Compound; Symmetry; Theory; Mean distance from the Ag site to its 4 nearest neighbours [Å]
AgGe2P3; Cc; r2SCAN; 2.448
monoclinic Sn2AgSb3; Cm; PBEsol; 2.667